Computed values

| formula | space group | system | method | remark | only stable charge state [e] |
|---|---|---|---|---|---|
| ordered Ge<sub>0.25</sub>Si<sub>0.75</sub> | P-4m2 | substitutional Ru impurity at the Ge site (Ru<sub>Ge</sub>), ordered alloy | DD-RSH-CAM | a further charge may be stable; this method missed its lab check | 0.00 |